First-principles data

Within GGA-PBEsol, monoclinic Sn3GeO8 (space group C2/m, No. 12) (+3% isotropic strain within the (001) plane) is found to have a volume of 11.7 Å³ per atom.